Simulation summary

Formula; Space group; System; Functional; Remark; Result
MgZnTe2; P-4m2; -2.4% uniaxial strain along [001]; PBEsol+D3(BJ); -; volume per atom 29.3 Å^3/atom
Ta3NbRu2; Amm2, orthorhombic; -; MACE-MPA-0 (machine-learned potential); -; "Voigt–Reuss–Hill shear modulus 73.97 GPa; Young's modulus (Voigt–Reuss–Hill average) 202.9 GPa; largest normal-mode wavenumber at the simulation cell's Brillouin-zone center 223.0 cm⁻¹; Ta2Ru–Nb2Ru mixing energy (I4/mmm endmembers as reference) -5.595 meV/atom; Poisson's ratio (Hill) 0.372; longitudinal sound speed in the polycrystalline material 5.093 km s⁻¹"
MnAlIn; Imma, orthorhombic; -; HSE03; not the ground state; "N(E) within ~0.4 eV of EF 0.410 states/eV per atom; degree of spin polarisation around EF -13.62 %; Voigt–Reuss–Hill shear modulus 34.54 GPa; Young's modulus (Voigt–Reuss–Hill average) 84.30 GPa; largest normal-mode wavenumber at the simulation cell's Brillouin-zone center 281.5 cm⁻¹; highest spin magnetic moment among all atomic sites 3.955 Bohr magnetons"
Ta5Mo; Cmmm, orthorhombic; -; GGA-PBEsol; -; volume per atom 17.2 Å^3/atom